Q: What does r²SCAN+SOC give for a neutral hafnium-site vacancy (V_Hf) (site 3 of 3) in TaHf5C4N2 (space group #164) (36-atom cell)?
A: The density of states within about 0.4 eV of the Fermi level is 0.186 states/eV per atom.

Q: What does MVS give for Ni3Zr2HfMg3 (space group #38)?
A: The density of states within about 0.4 eV of the Fermi level is 0.772 states/eV per atom.

Task: estimate the r2SCAN result for PtRh5 (space group #189).
Answer: density of states within about 0.4 eV of the Fermi level 1.698 states/eV per atom

Q: What does MGGAC give for cubic perovskite BaMoO3 (space group Pm-3m)?
A: The density of states within about 0.4 eV of the Fermi level is 0.415 states/eV per atom.

Q: What does vdW-DF2 give for a neutral calcium-site vacancy (V_Ca) (next to 3 Ca, 1 La and 12 Zn) in Zn8LaCa3 (space group #143) (36-atom cell)?
A: The density of states within about 0.4 eV of the Fermi level is 0.539 states/eV per atom.

Q: What does PBEsol give for Li3Co2Ti3 (space group #189)?
A: The density of states within about 0.4 eV of the Fermi level is 0.801 states/eV per atom.

Task: estimate the r²SCAN+SOC result for Mo substituting for V in VNi2Si3 (space group P-4m2) (1 in 4).
Answer: density of states within about 0.4 eV of the Fermi level 0.588 states/eV per atom

Q: What does HSE06 give for Al5Cu2Ni2Ru (space group #38)?
A: The density of states within about 0.4 eV of the Fermi level is 0.224 states/eV per atom.